DFT results

Within r2SCAN+rVV10, Cd3TeSeS (No. 156) is found to have a formation energy per atom of -0.6 eV per atom.
Within r2SCAN+rVV10, La5Cu3GaSi4BrF (No. 160) is found to have a formation energy per atom of -1.2 eV per atom.